Simulation summary

In the lab, ZrSiO4 (zircon, I41/amd) shows a formation enthalpy of -2033.4 kJ/mol (298 K). zirconium silicate (ZrSiO4) (No. 26) was studied in MS2 (remark: doubtful: it includes the strain energy of another functional's geometry), where its energy of formation equals -3.14 eV per atom.

A neutral S-on-Se antisite in Pb2SSe (P3m1) (36-atom cell) was studied in PBEsol, where its mean outward shift of the defect site's first shell of neighbours equals -0.068 Å and its largest shift of a host atom equals 0.079 Å.

Within r²SCAN+SOC, substitutional chlorine on the carbon site (next to 6 Ti) in titanium vanadium ruthenium carbide (TiVRuC) (No. 164) (1 in 8) is found to have a density of states within about 0.4 eV of the Fermi level of 0.670 states/eV per atom.

Within PBEsol, the (110) surface of indium aluminum nitride (InAlN2) (No. 122) (8.4 Å film) (remark: doubtful: it includes the strain energy of another functional's geometry) is found to have a surface energy of 1.90 J/m².